Simulation summary

We ran ωB97M-V//r²SCAN+rVV10 on the reaction O-H* + SiMe3Cl + MeNH2 → O-SiMe3* + MeNH2·HCl (first ligand exchange) on alpha-cristobalite SiO2 (101) surface, single silanol coverage 4.9 /nm² (1.63 nm² surface cell) (remark: r2SCAN+rVV10 missed its lab check on barriers) and found that its Ea (relative to the adsorbed state) is 0.76 eV, its transition state energy with respect to the isolated reactants is -0.60 eV, its reverse activation energy from the adsorbed products is 1.61 eV and its overall barrier height, largest energy difference between any state and a later, higher one, counting desorption is 1.50 eV.